DFT results

At the optB88-vdW level, the (0001) surface of alpha-Ti [P63/mmc] (6.8 Å film) shows a density of states within about 0.2 eV of the Fermi energy of 1.908 states/eV per atom.